Sc on Ti's site in rutile TiO2 [P42/mnm] (charge -1) was studied in r2SCAN meta-GGA (remark: such values missed their lab check, which had only other elements), where its Ti 2p ΔBE (initial state, defective minus perfect crystal, 2-atom average at 3.0 Å from the defect center) equals -0.18 eV and its Ti 2p ΔBE (initial state, defective minus perfect crystal, 3-atom average at 3.5 Å from the defect center) equals -0.04 eV.